Relaxed structures from a DFT study of a vacancy of C next to a vacancy of Si in SiC (P63mc)

They can include metastable forms and reference structures, such as a clean host or a free molecule. Learned potentials proposed many of the starting structures, and made any amorphous part.

A periodic cell (199 C and 199 Si atoms, charge +1, net moment 1 μB), relaxed in r2SCAN:
398
Lattice="15.3893 0 0 -7.6947 13.3275 0 0 0 20.1545" pbc="T T T"
Si 6.156 0 -0.001
Si 9.233 0 -0.001
Si 7.694 2.666 -0.001
Si 6.156 5.331 -0.001
Si 9.233 5.331 -0.001
Si -4.618 7.997 -0.001
Si 4.617 7.997 -0.001
Si 7.694 7.997 0
Si -6.156 10.662 -0.001
Si -3.078 10.662 -0.001
Si 0 10.662 -0.001
Si 3.077 10.662 -0.001
Si 6.155 10.662 -0.001
C 0 0 1.887
C 6.156 0 1.889
C 9.233 0 1.889
C 1.54 2.665 1.883
C 4.619 2.667 1.885
C 7.694 2.666 1.889
C 10.77 2.667 1.885
C 13.849 2.665 1.883
C 0 5.332 1.882
C 3.079 5.332 1.885
C 6.156 5.332 1.889
C 9.233 5.332 1.889
C 12.309 5.332 1.885
C -4.618 7.997 1.889
C -1.541 7.997 1.886
C 1.54 7.997 1.886
C 4.617 7.997 1.889
C 7.694 7.997 1.889
C -6.156 10.662 1.889
C -3.078 10.662 1.889
C 0 10.662 1.889
C 3.078 10.662 1.889
C 6.155 10.662 1.889
C -4.617 13.326 1.885
C 4.616 13.326 1.885
Si 0 1.777 2.51
Si 3.081 1.776 2.508
Si 6.156 1.777 2.517
Si 9.233 1.777 2.517
Si 12.308 1.776 2.508
Si -1.541 4.443 2.507
Si 1.541 4.443 2.507
Si 4.618 4.443 2.516
Si 7.694 4.443 2.518
Si 10.771 4.443 2.516
Si -3.079 7.109 2.516
Si 0 7.11 2.508
Si 3.078 7.109 2.516
Si 6.156 7.109 2.518
Si 9.233 7.109 2.518
Si -4.617 9.774 2.518
Si -1.539 9.774 2.518
Si 1.539 9.774 2.518
Si 4.617 9.774 2.518
Si 7.694 9.774 2.518
Si -6.156 12.439 2.517
Si -3.078 12.439 2.518
Si 0 12.439 2.518
Si 3.077 12.439 2.518
Si 6.155 12.439 2.517
C 0 1.778 4.405
C 3.085 1.774 4.401
C 6.156 1.777 4.415
C 9.233 1.777 4.415
C 12.304 1.774 4.401
C -1.542 4.444 4.401
C 1.542 4.444 4.401
C 4.617 4.443 4.414
C 7.694 4.443 4.415
C 10.772 4.443 4.414
C -3.079 7.108 4.414
C 0 7.113 4.403
C 3.078 7.108 4.414
C 6.156 7.109 4.415
C 9.233 7.109 4.415
C -4.618 9.774 4.415
C -1.54 9.772 4.416
C 1.539 9.772 4.416
C 4.617 9.774 4.415
C 7.694 9.774 4.415
C -6.156 12.441 4.415
C -3.078 12.439 4.415
C 0 12.438 4.416
C 3.078 12.439 4.415
C 6.156 12.441 4.415
Si 0 0.003 5.032
Si 3.077 0.002 5.034
Si 6.155 0 5.036
Si 9.234 0 5.036
Si 12.312 0.002 5.034
Si -1.535 2.672 5.012
Si 1.534 2.672 5.012
Si 4.617 2.666 5.034
Si 7.694 2.666 5.036
Si 10.772 2.666 5.034
Si -3.079 5.331 5.031
Si 0 5.318 5.008
Si 3.079 5.331 5.031
Si 6.156 5.332 5.036
Si 9.233 5.332 5.036
Si -4.618 7.997 5.035
Si -1.539 7.994 5.034
Si 1.539 7.994 5.034
Si 4.618 7.997 5.035
Si 7.694 7.998 5.036
Si -6.157 10.663 5.036
Si -3.079 10.662 5.035
Si 0 10.661 5.036
Si 3.078 10.662 5.035
Si 6.156 10.663 5.036
C 0 -0.001 6.926
C 6.155 0 6.928
C 9.234 0 6.928
C 1.701 2.584 6.852
C 13.688 2.584 6.852
C 4.629 2.668 6.929
C 7.694 2.666 6.928
C 10.759 2.668 6.929
C 3.086 5.334 6.925
C 6.158 5.333 6.928
C 9.231 5.333 6.928
C 12.302 5.334 6.925
C 0 5.494 6.851
C -1.543 7.997 6.929
C 1.542 7.997 6.929
C 4.619 7.998 6.928
C 7.694 7.998 6.928
C 10.769 7.998 6.928
C -6.157 10.662 6.928
C -3.078 10.661 6.928
C 0 10.659 6.929
C 3.077 10.661 6.928
C 6.157 10.662 6.928
C -4.615 13.323 6.929
C 4.614 13.323 6.929
Si 1.525 0.888 7.555
Si 4.617 0.891 7.554
Si 7.694 0.889 7.556
Si 10.772 0.891 7.554
Si 13.864 0.888 7.555
Si 3.084 3.568 7.553
Si 6.161 3.558 7.556
Si 9.228 3.558 7.556
Si 12.304 3.568 7.553
Si -1.554 6.203 7.555
Si 1.553 6.203 7.555
Si 4.623 6.223 7.556
Si 7.694 6.223 7.557
Si 10.766 6.223 7.556
Si -3.083 8.884 7.556
Si 0 8.881 7.555
Si 3.083 8.884 7.556
Si 6.157 8.886 7.557
Si 9.232 8.886 7.557
Si -4.619 11.547 7.556
Si -1.539 11.55 7.556
Si 1.538 11.55 7.556
Si 4.618 11.547 7.556
Si 7.694 11.549 7.556
C 1.514 0.911 9.453
C 4.613 0.891 9.453
C 7.694 0.889 9.453
C 10.776 0.891 9.453
C 13.875 0.911 9.453
C 3.05 3.565 9.453
C 6.149 3.557 9.454
C 9.239 3.557 9.454
C 12.339 3.565 9.453
C -1.533 6.185 9.453
C 1.533 6.185 9.453
C 4.616 6.219 9.455
C 7.694 6.22 9.454
C 10.773 6.219 9.455
C -3.077 8.877 9.454
C 0 8.879 9.453
C 3.076 8.877 9.454
C 6.155 8.886 9.454
C 9.234 8.886 9.454
C -1.54 11.55 9.453
C 1.539 11.55 9.453
C -4.622 11.556 9.454
C 4.622 11.556 9.454
C 7.694 11.554 9.455
Si 3.082 0.006 10.082
Si 6.157 -0.001 10.077
Si 9.232 -0.001 10.077
Si 12.307 0.006 10.082
Si 1.556 2.658 10.118
Si 4.615 2.66 10.082
Si 7.694 2.663 10.08
Si 10.774 2.66 10.082
Si 13.832 2.658 10.118
Si 0 5.346 10.12
Si 3.086 5.335 10.089
Si 6.157 5.333 10.08
Si 9.232 5.333 10.08
Si 12.302 5.335 10.089
Si -1.533 7.996 10.082
Si 1.532 7.996 10.082
Si 4.619 7.997 10.08
Si 7.694 7.997 10.079
Si 10.77 7.997 10.08
Si -3.076 10.663 10.079
Si 0 10.662 10.077
Si 3.075 10.663 10.08
Si 6.157 10.661 10.08
Si 9.232 10.661 10.08
Si 7.694 13.321 10.089
C 0 0.001 11.972
C 3.075 0.003 11.966
C 6.155 0 11.965
C 9.234 0 11.965
C 12.314 0.003 11.966
C -1.531 2.671 11.98
C 1.53 2.671 11.98
C 4.613 2.667 11.967
C 7.694 2.666 11.967
C 10.775 2.667 11.967
C -3.079 5.331 11.972
C 0 5.32 11.981
C 3.078 5.331 11.972
C 6.156 5.332 11.968
C 9.233 5.332 11.968
C -4.618 7.997 11.968
C -1.539 7.992 11.966
C 1.538 7.992 11.966
C 4.617 7.997 11.968
C 7.694 7.997 11.967
C -6.156 10.662 11.967
C -3.079 10.662 11.966
C 0 10.661 11.965
C 3.078 10.662 11.966
C 6.156 10.662 11.967
Si 0 1.769 12.616
Si 3.085 1.773 12.605
Si 6.157 1.776 12.599
Si 9.232 1.776 12.599
Si 12.304 1.773 12.605
Si -1.547 4.447 12.617
Si 1.547 4.447 12.617
Si 4.62 4.444 12.603
Si 7.694 4.443 12.6
Si 10.768 4.444 12.603
Si -3.082 7.11 12.603
Si 0 7.116 12.605
Si 3.081 7.11 12.603
Si 6.157 7.109 12.6
Si 9.232 7.109 12.6
Si -4.618 9.773 12.6
Si -1.539 9.775 12.599
Si 1.539 9.775 12.599
Si 4.617 9.773 12.6
Si 7.694 9.773 12.6
Si -6.156 12.436 12.603
Si -3.077 12.438 12.599
Si 0 12.439 12.598
Si 3.076 12.438 12.599
Si 6.155 12.436 12.603
C 0 1.777 14.5
C 3.077 1.778 14.494
C 6.155 1.777 14.492
C 9.234 1.777 14.492
C 12.312 1.778 14.494
C -1.54 4.443 14.5
C 1.539 4.443 14.5
C 4.617 4.443 14.494
C 7.694 4.443 14.493
C 10.772 4.443 14.494
C -3.079 7.108 14.494
C 0 7.107 14.494
C 3.078 7.108 14.494
C 6.156 7.108 14.494
C 9.233 7.108 14.494
C -4.617 9.774 14.493
C -1.539 9.773 14.491
C 1.539 9.773 14.491
C 4.617 9.774 14.493
C 7.694 9.774 14.494
C -6.156 12.439 14.494
C -3.079 12.439 14.491
C 0 12.439 14.491
C 3.078 12.439 14.491
C 6.155 12.439 14.494
Si 6.156 0 15.117
Si 9.233 0 15.117
Si 1.54 2.665 15.124
Si 4.619 2.666 15.119
Si 7.694 2.666 15.117
Si 10.77 2.666 15.119
Si 13.849 2.665 15.124
Si 0 5.332 15.124
Si 3.081 5.333 15.122
Si 6.157 5.332 15.119
Si 9.232 5.332 15.119
Si 12.308 5.333 15.122
Si -4.619 7.997 15.119
Si -1.541 7.998 15.119
Si 1.54 7.998 15.119
Si 4.618 7.997 15.119
Si 7.694 7.997 15.119
Si -6.156 10.661 15.119
Si -3.079 10.662 15.117
Si 0 10.662 15.117
Si 3.078 10.662 15.117
Si 6.156 10.661 15.119
Si -4.617 13.326 15.119
Si 4.616 13.326 15.119
Si 7.694 13.324 15.122
C 0 -0.001 17.006
C 3.078 0 17.005
C 6.156 0 17.004
C 9.233 0 17.004
C 12.311 0 17.005
C -1.54 2.665 17.007
C 1.539 2.665 17.007
C 4.617 2.665 17.005
C 7.694 2.665 17.004
C 10.772 2.665 17.005
C -3.079 5.332 17.006
C 0 5.332 17.007
C 3.078 5.332 17.006
C 6.156 5.331 17.005
C 9.233 5.331 17.005
C -4.617 7.997 17.005
C -1.539 7.997 17.005
C 1.539 7.997 17.005
C 4.617 7.997 17.005
C 7.694 7.997 17.006
C -6.156 10.662 17.005
C -3.078 10.662 17.004
C 0 10.662 17.004
C 3.077 10.662 17.004
C 6.155 10.662 17.005
Si 1.539 0.887 17.637
Si 4.617 0.888 17.636
Si 7.694 0.888 17.636
Si 10.771 0.888 17.636
Si 13.85 0.887 17.637
Si 0 3.554 17.637
Si 3.079 3.554 17.637
Si 6.156 3.555 17.636
Si 9.232 3.555 17.636
Si 12.31 3.554 17.637
Si -1.54 6.221 17.637
Si 1.54 6.221 17.637
Si 4.618 6.221 17.637
Si 7.694 6.22 17.637
Si 10.771 6.221 17.637
Si -3.079 8.886 17.636
Si 0 8.886 17.636
Si 3.078 8.886 17.636
Si 6.156 8.885 17.637
Si 9.233 8.885 17.637
Si -4.617 11.55 17.636
Si 4.616 11.55 17.636
Si 7.694 11.549 17.637
Si -1.539 11.551 17.636
Si 1.539 11.551 17.636
C 1.539 0.888 19.53
C 4.617 0.888 19.53
C 7.694 0.889 19.531
C 10.772 0.888 19.53
C 13.85 0.888 19.53
C 0 3.554 19.529
C 3.078 3.554 19.529
C 6.156 3.555 19.53
C 9.233 3.555 19.53
C 12.31 3.554 19.529
C -1.54 6.22 19.529
C 1.539 6.22 19.529
C 4.618 6.22 19.53
C 7.694 6.22 19.531
C 10.771 6.22 19.53
C -3.079 8.886 19.53
C 0 8.885 19.53
C 3.078 8.886 19.53
C 6.156 8.885 19.531
C 9.233 8.885 19.531
C -4.617 11.55 19.53
C 4.616 11.55 19.53
C -1.539 11.551 19.531
C 1.539 11.551 19.531
C 7.694 11.55 19.531
Si -1.54 2.665 20.15
Si 1.539 2.665 20.15
Si 0 5.332 20.149
Si 0 -0.001 20.152
Si 3.078 -0.001 20.152
Si 12.311 -0.001 20.152
Si 4.618 2.666 20.151
Si 10.771 2.666 20.151
Si -3.08 5.332 20.151
Si 3.079 5.332 20.151
Si -1.54 7.997 20.151
Si 1.54 7.997 20.151

A periodic cell (199 C and 199 Si atoms, net moment 2 μB), relaxed in r2SCAN:
398
Lattice="15.3893 0 0 -7.6947 13.3275 0 0 0 20.1545" pbc="T T T"
Si 6.149 0 0.006
Si 9.226 0.002 -0.001
Si 1.535 2.668 -0.001
Si 4.613 2.659 0.006
Si 7.689 2.667 0
Si -0.003 5.334 -0.002
Si 3.075 5.33 0
Si 6.154 5.332 0.002
Si 9.23 5.336 0
Si 12.306 5.337 -0.001
Si -4.62 8.002 0.006
Si -1.541 7.998 0.002
Si 1.537 7.997 0
Si 4.617 7.999 0
Si 7.698 8.003 0.006
Si -6.142 10.673 0.032
Si -3.078 10.662 0.009
Si -0.003 10.663 0.002
Si 3.074 10.663 -0.002
Si 6.152 10.664 -0.001
Si -4.619 13.31 0.032
C 9.239 0.002 1.888
C 12.307 0.015 1.878
C 3.197 0.052 1.856
C 1.524 2.633 1.882
C 4.612 2.671 1.893
C 7.69 2.667 1.889
C 10.763 2.671 1.886
C 13.835 2.662 1.878
C -0.001 5.326 1.888
C 3.073 5.324 1.889
C 6.153 5.333 1.89
C 9.23 5.335 1.889
C 12.312 5.325 1.888
C -4.605 7.988 1.893
C -1.533 7.992 1.89
C 1.541 7.995 1.889
C 4.621 8.004 1.889
C 7.687 7.998 1.893
C 9.248 10.533 1.856
C -3.066 10.655 1.893
C 0.006 10.659 1.89
C 3.082 10.665 1.888
C 6.177 10.691 1.882
C -1.526 13.322 1.893
Si 3.072 1.743 2.529
Si -0.029 1.793 2.509
Si 6.15 1.771 2.519
Si 9.226 1.779 2.519
Si 12.292 1.788 2.517
Si -1.54 4.448 2.522
Si 1.53 4.435 2.524
Si 4.617 4.439 2.522
Si 7.692 4.444 2.52
Si 10.767 4.448 2.519
Si -3.074 7.106 2.521
Si 0.002 7.107 2.521
Si 3.077 7.109 2.522
Si 6.159 7.109 2.522
Si 9.236 7.116 2.519
Si -4.613 9.789 2.528
Si -1.536 9.772 2.521
Si 1.54 9.773 2.521
Si 4.618 9.785 2.524
Si 7.721 9.796 2.529
Si -3.089 12.428 2.528
Si 0.003 12.437 2.521
Si 3.073 12.437 2.522
Si 6.128 12.456 2.509
C -0.005 1.76 4.389
C 3.083 1.777 4.417
C 6.157 1.775 4.416
C 9.233 1.777 4.414
C 12.306 1.78 4.408
C -1.537 4.438 4.413
C 1.538 4.436 4.414
C 4.618 4.442 4.417
C 7.695 4.442 4.415
C 10.772 4.443 4.414
C -3.072 7.103 4.416
C 0.004 7.104 4.416
C 3.08 7.107 4.415
C 6.157 7.107 4.417
C 9.236 7.108 4.416
C -4.605 9.765 4.42
C -1.532 9.77 4.417
C 1.544 9.772 4.416
C 4.622 9.778 4.414
C 7.698 9.769 4.417
C -3.065 12.433 4.42
C 0.007 12.437 4.416
C 3.083 12.44 4.413
C 6.169 12.452 4.389
C -6.145 12.433 4.56
Si 9.234 0 5.038
Si 12.312 0.007 5.031
Si 1.549 2.655 5.028
Si 4.618 2.663 5.038
Si 7.692 2.665 5.038
Si 10.767 2.669 5.038
Si 13.845 2.661 5.031
Si -3.078 5.33 5.038
Si 0.002 5.328 5.039
Si 3.081 5.328 5.038
Si 6.156 5.331 5.039
Si 9.233 5.333 5.038
Si -4.612 7.996 5.038
Si -1.536 7.995 5.039
Si 1.541 7.995 5.039
Si 4.621 7.996 5.038
Si 7.698 7.997 5.038
Si -6.145 10.663 5.019
Si -3.074 10.66 5.04
Si 0.003 10.66 5.039
Si 3.082 10.662 5.039
Si 6.17 10.658 5.028
Si -7.672 13.315 5.025
Si -4.612 13.318 5.019
Si -1.537 13.324 5.038
C 3.09 0.002 6.932
C 6.161 -0.001 6.93
C 9.237 0 6.927
C 12.316 -0.001 6.92
C 15.386 0.002 6.928
C -1.536 2.662 6.92
C 1.536 2.66 6.919
C 4.619 2.665 6.928
C 7.696 2.665 6.928
C 10.774 2.665 6.926
C -3.076 5.328 6.927
C 0.001 5.329 6.927
C 3.078 5.329 6.926
C 6.157 5.33 6.928
C 9.235 5.33 6.928
C -4.613 7.992 6.93
C -1.536 7.994 6.929
C 1.541 7.995 6.928
C 4.618 7.997 6.926
C 7.697 7.995 6.928
C -3.073 10.659 6.931
C 0.003 10.661 6.929
C 3.081 10.662 6.927
C 6.159 10.667 6.919
C 9.238 10.651 6.932
Si 1.545 0.881 7.551
Si 4.621 0.887 7.56
Si 7.696 0.888 7.558
Si 10.775 0.888 7.555
Si 13.854 0.887 7.557
Si 0.002 3.551 7.554
Si 3.079 3.55 7.553
Si 6.156 3.553 7.558
Si 9.234 3.554 7.558
Si 12.313 3.553 7.555
Si -1.538 6.218 7.558
Si 1.54 6.218 7.558
Si 4.618 6.219 7.557
Si 7.695 6.219 7.558
Si 10.774 6.219 7.558
Si -3.076 8.884 7.559
Si 0.001 8.884 7.559
Si 3.08 8.885 7.558
Si 6.159 8.886 7.553
Si 9.237 8.882 7.56
Si -4.615 11.55 7.553
Si -1.537 11.55 7.559
Si 1.541 11.55 7.558
Si 7.704 11.549 7.551
Si 4.621 11.55 7.554
C 1.54 0.887 9.451
C 4.62 0.889 9.457
C 7.697 0.888 9.455
C 10.775 0.888 9.451
C 13.85 0.889 9.453
C 0.001 3.552 9.451
C 3.077 3.552 9.451
C 6.156 3.554 9.454
C 9.235 3.553 9.453
C 12.313 3.553 9.451
C -1.538 6.218 9.454
C 1.539 6.219 9.453
C 4.617 6.219 9.453
C 7.695 6.219 9.454
C 10.774 6.218 9.455
C -3.077 8.884 9.456
C 0.001 8.884 9.454
C 3.079 8.885 9.453
C 6.157 8.886 9.451
C 9.235 8.882 9.457
C -4.615 11.55 9.454
C -1.537 11.55 9.456
C 1.541 11.55 9.454
C 4.619 11.551 9.451
C 7.696 11.55 9.451
Si 0.002 -0.001 10.073
Si 3.08 -0.001 10.075
Si 6.157 0 10.078
Si 9.235 0 10.076
Si 12.313 0 10.076
Si -1.538 2.665 10.076
Si 1.539 2.663 10.074
Si 4.617 2.665 10.076
Si 7.695 2.665 10.076
Si 10.774 2.665 10.075
Si -3.077 5.33 10.076
Si 0.001 5.33 10.076
Si 3.078 5.33 10.075
Si 6.156 5.331 10.076
Si 9.234 5.331 10.076
Si -4.616 7.996 10.078
Si -1.538 7.996 10.077
Si 1.54 7.996 10.076
Si 4.618 7.997 10.075
Si 7.696 7.996 10.076
Si -6.154 10.661 10.075
Si -3.078 10.662 10.077
Si 0.001 10.662 10.077
Si 3.079 10.662 10.076
Si 6.158 10.663 10.074
C 0 0 11.966
C 3.077 0 11.967
C 6.156 0 11.968
C 9.234 0 11.966
C 12.311 0 11.966
C -1.539 2.666 11.966
C 1.539 2.665 11.966
C 4.616 2.666 11.967
C 7.694 2.666 11.966
C 10.772 2.666 11.965
C -3.078 5.331 11.966
C 0 5.33 11.966
C 3.077 5.331 11.966
C 6.155 5.331 11.966
C 9.233 5.331 11.966
C -4.617 7.997 11.968
C -1.539 7.996 11.967
C 1.539 7.996 11.966
C 4.617 7.997 11.966
C 7.694 7.997 11.967
C -6.156 10.662 11.967
C -3.078 10.662 11.968
C 0 10.662 11.967
C 3.079 10.662 11.966
C 6.156 10.663 11.966
Si 0 1.777 12.595
Si 3.077 1.777 12.597
Si 6.155 1.777 12.597
Si 9.233 1.777 12.595
Si 12.311 1.777 12.595
Si -1.539 4.443 12.596
Si 1.539 4.442 12.597
Si 4.616 4.443 12.596
Si 7.694 4.443 12.596
Si 10.772 4.443 12.595
Si -3.078 7.108 12.596
Si 0 7.108 12.596
Si 3.078 7.108 12.596
Si 6.155 7.108 12.596
Si 9.233 7.109 12.597
Si -4.618 9.774 12.598
Si -1.539 9.774 12.597
Si 1.539 9.774 12.596
Si 4.618 9.774 12.597
Si 7.695 9.774 12.597
Si -6.156 12.439 12.596
Si -3.079 12.439 12.598
Si 0 12.439 12.596
Si 3.078 12.439 12.596
Si 6.156 12.439 12.595
C -0.002 1.778 14.494
C 3.076 1.777 14.494
C 6.154 1.778 14.492
C 9.232 1.778 14.492
C 12.31 1.778 14.492
C -1.54 4.443 14.493
C 1.538 4.442 14.495
C 4.616 4.443 14.492
C 7.693 4.443 14.492
C 10.771 4.444 14.491
C -3.079 7.109 14.492
C -0.001 7.108 14.493
C 3.077 7.108 14.493
C 6.154 7.109 14.492
C 9.232 7.109 14.492
C -4.619 9.775 14.495
C -1.54 9.774 14.493
C 1.538 9.774 14.493
C 4.617 9.775 14.495
C 7.693 9.775 14.494
C -6.158 12.44 14.494
C -3.081 12.44 14.495
C -0.001 12.439 14.492
C 3.077 12.44 14.493
C 6.154 12.44 14.494
Si -0.001 0.001 15.113
Si 3.075 0.001 15.119
Si 6.154 0.001 15.116
Si 9.231 0.001 15.114
Si 12.309 0.001 15.113
Si -1.541 2.667 15.113
Si 1.538 2.664 15.117
Si 4.615 2.667 15.116
Si 7.692 2.667 15.115
Si 10.769 2.667 15.113
Si -3.08 5.333 15.114
Si -0.001 5.332 15.115
Si 3.077 5.331 15.116
Si 6.154 5.332 15.116
Si 9.232 5.333 15.115
Si -4.618 7.998 15.116
Si -1.54 7.998 15.116
Si 1.538 7.997 15.115
Si 4.616 7.997 15.116
Si 7.693 7.997 15.116
Si -6.158 10.664 15.119
Si -3.08 10.663 15.118
Si -0.002 10.663 15.116
Si 3.077 10.663 15.115
Si 6.156 10.664 15.117
C 3.072 0.002 17.012
C 6.153 0 17.004
C 9.23 0.001 17.004
C 12.308 0.002 17.006
C 15.385 0.003 17.008
C 1.536 2.663 17.013
C 4.614 2.667 17.004
C 7.691 2.667 17.004
C 10.768 2.668 17.003
C 13.847 2.667 17.006
C -3.081 5.333 17.004
C -0.002 5.332 17.005
C 3.076 5.331 17.006
C 6.154 5.332 17.006
C 9.231 5.333 17.004
C -4.618 7.999 17.004
C -1.54 7.998 17.005
C 1.538 7.997 17.005
C 4.616 7.998 17.006
C 7.692 7.998 17.004
C -3.08 10.663 17.006
C -0.002 10.663 17.005
C 3.076 10.663 17.005
C 6.156 10.666 17.013
C 9.229 10.666 17.012
Si 1.533 0.885 17.64
Si 4.615 0.89 17.638
Si 7.69 0.89 17.636
Si 10.765 0.892 17.632
Si 13.845 0.891 17.626
Si -0.003 3.557 17.635
Si 3.077 3.554 17.637
Si 6.152 3.555 17.637
Si 9.228 3.557 17.634
Si 12.305 3.558 17.632
Si -1.542 6.222 17.635
Si 1.538 6.221 17.635
Si 4.616 6.22 17.636
Si 7.692 6.222 17.637
Si 10.769 6.223 17.636
Si -3.08 8.887 17.638
Si -0.002 8.886 17.636
Si 3.076 8.886 17.635
Si 6.156 8.886 17.637
Si 9.232 8.885 17.638
Si -4.617 11.55 17.644
Si -1.541 11.552 17.638
Si 1.536 11.552 17.635
Si 4.613 11.551 17.635
Si 7.695 11.558 17.64
C 4.612 0.889 19.525
C 7.69 0.89 19.531
C 10.764 0.894 19.527
C 13.835 0.897 19.537
C -0.005 3.555 19.531
C 3.073 3.551 19.533
C 6.15 3.555 19.532
C 9.227 3.558 19.53
C 12.303 3.559 19.527
C -1.541 6.22 19.531
C 1.537 6.22 19.531
C 4.614 6.221 19.533
C 7.691 6.224 19.532
C 10.769 6.223 19.531
C -3.078 8.886 19.532
C -0.001 8.885 19.531
C 3.077 8.887 19.531
C 6.156 8.891 19.533
C 9.231 8.889 19.525
C -4.616 11.55 19.532
C -1.54 11.551 19.532
C 1.537 11.552 19.531
C 4.614 11.554 19.531
C 1.525 0.883 19.563
C 7.692 11.565 19.563
Si 12.292 0.002 20.145
Si 15.362 0.016 20.124
Si 13.839 2.681 20.145
Si 10.763 2.671 20.151
